With PET-OMAD-S (machine-learned potential), we obtain for InN5Sc4 [#166] (remark: without LO-TO splitting) an ω_max(Γ) of 640 cm^-1.
Calculations on Ti2TaWCo8 [P3m1] with GGA-PBE yield an average DOS within approximately ±0.4 eV of the Fermi level of 1.479 states/eV per atom, a spin polarization near the Fermi level of -9.00 % and a largest local spin magnetic moment μ_spin of 0.902 Bohr magnetons.
With r²SCAN, we obtain for Al2InLuO6 [#8] (remark: doubtful: it includes the strain energy of another functional's geometry) a formation enthalpy of -3.13 eV per atom.
Calculations on O4ScTa [#65] with r²SCAN yield an atomic volume of 11.9 Å3/atom.
With GGA-PBE, we obtain for FeGe2LaMn [#119] (remark: doubtful) a magnetic moment of 0.48 μB/atom.
Calculations on GaN2Sc [#166] with PET-OMAD-S+D3(BJ) (machine-learned potential) yield a GH of 108.7 GPa, a Hill-averaged Young's modulus of 280.7 GPa, a C11 of 435.5 GPa, a C12 of 147.0 GPa, a C13 of 110.9 GPa and a C33 of 411.3 GPa.
With GGA-PBE, we obtain for AlLaO3 [#140] (+3% uniaxial strain along [001]) a cell parameter a of 5.343 angstrom, a c lattice constant of 7.902 angstrom, a crystallographic density Dx of 6.299 g cm⁻³, a mean nearest-neighbour (NN) spacing of 2.050 angstrom, a shortest Al–neighbor distance in the first coordination shell of 1.909 angstrom and a longest Al–X distance (X = first-shell neighbor) of 1.975 angstrom. Measurements on unstrained AlLaO3 (pseudocubic perovskite, R-3c) find a density of 6.51 g/cm³ (single crystal, 298 K).
With PBE+D3(BJ), we obtain for MoS2Se2W [#187] (+1% uniaxial strain along [1-100], other dimensions held) a hole conductivity effective mass (directional harmonic mean) of 0.736 m0, a strain energy of 1.097 meV per atom and a stress along the uniaxial loading direction (positive for tension) of 2.114 GPa.
Calculations on Ir4SiGe [P-6m2] with GGA-PBE yield an average DOS within approximately ±0.2 eV of the Fermi level of 0.499 states/eV per atom.
With PBE+D3(BJ), we obtain for Hf2S6Zr [#12] (+1% biaxial strain in the (001) plane) a cell parameter a of 18.94 angstrom, a cell length b of 3.648 angstrom, a c lattice constant of 5.719 angstrom, a crystallographic density Dx of 5.384 g cm⁻³, a mean nearest-neighbour (NN) spacing of 2.545 angstrom and a shortest Hf–neighbor distance in the first coordination shell of 2.541 angstrom.
Calculations on HfO6PbSr2 [#123] (on the lattice of Sr2HfTiO6) with r²SCAN yield a theoretical min. direct gap of 2.912 eV.
Calculations on Bi2Si3O9 [P63/m] with MACE-MPA-0+D3(BJ) (machine-learned potential) yield a formation enthalpy of -2.49 eV per atom.